Computed values

Sr3MgAg2 in P4/mmm
functional: PET-MAD-S 1.6 (machine-learned potential)
compression modulus: 27 GPa

V4FeMo3 in Fmmm
functional: HSE06
compression modulus: 249 GPa

ZnWN2 in P63/mmc
functional: PET-OMAD-S (machine-learned potential)
compression modulus: 273 GPa

CaMgHfZrN4 in P2/m
functional: PBEsol
compression modulus: 181 GPa

Ga4PAs3 in P-4m2
functional: PET-OMAD-S (machine-learned potential)
compression modulus: 67 GPa

Cs2KOI in P4/mmm
functional: PBEsol
compression modulus: 18 GPa

CuAl3 in Pm-3n
functional: r²SCAN
compression modulus: 101 GPa

NiAu4Ag in P4/mmm
functional: BEEF-vdW
compression modulus: 113 GPa